Simulation summary

Compound; Space group; System; Method; Remark; Result
EuHgPb; P63mc, no. 186; -; PBEsol; -; formation energy -0.55 eV/atom
CdCu7; Fm-3m, no. 225; at p = 20 GPa; optB88-vdW; -; volume 11.6 Å³/atom
hexagonal CsVCl3; P63/mmc; -; HSE12s; -; calculated band gap 3.98 eV
Heusler Cu2MnSn; -; parallel spin configuration; LDA; -; calculated band gap 0.00 eV
GaHf6NTl; F-43m, no. 216; -; r2SCAN; -; formation energy -0.50 eV/atom
CeCuPb; P63/mmc, no. 194; -; PBEsol; -; "lattice constant a 4.624 Å; lattice constant c 7.438 Å; density 9.908 g/cm³; mean distance to the nearest neighbour 2.864 Å"
Ag2LaNaP2; P-3m1, no. 164; -; vdW-DF2; doubtful; mean electron effective mass 0.11 m_e
CuFe2Ni2Ru; C2, no. 5; ↑↑↓ spin order; BEEF-vdW; -; net magnetic moment 0.28 μB/atom
AlMo5Ti; Fmm2, no. 42; -; PBEsol; -; calculated band gap 0.00 eV
ordered Hg0.8Zn0.2Se0.2Te0.8; I-4m2, no. 119; biaxial ε_∥ = +2%, (001) plane; r2SCAN; -; "lattice constant a 4.620 Å; lattice constant c 31.18 Å; density 7.272 g/cm³; mean distance to the nearest neighbour 2.761 Å; shortest distance from Te to its first shell of neighbours 2.697 Å; longest distance from Te to its first shell of neighbours 2.849 Å"
Ag2CaSiS4; Pmn21; -; PBEsol; -; volume 22.3 Å³/atom
ordered Hg0.4Mg0.6S0.2Se0.8; R3m, no. 160; +0.8% [0001] uniaxial strain; HSE06; -; "calculated smallest direct gap 1.047 eV; energy relative to the unstrained cell 0.153 meV/atom; uniaxial stress, positive in tension 0.526 GPa"
Se5Sn3Te3V; P3m1, no. 156; -; rVV10; -; "density of states within about 0.4 eV of the Fermi level 0.571 states/eV per atom; spin polarisation near the Fermi level 33.66 %; largest spin moment on one atom 1.625 μB"
C46H26Br6N8O12; P-1, no. 2; -; rVV10; -; volume 11.3 Å³/atom
PtZn8; I4/mmm, no. 139; -; r2SCAN; -; density of states within about 0.2 eV of the Fermi level 0.239 states/eV per atom
C12O12Ru4S4; I-43m, no. 217; at p = 3 GPa; r2SCAN+rVV10; without LO-TO splitting; highest zone-center phonon frequency 2164 cm-1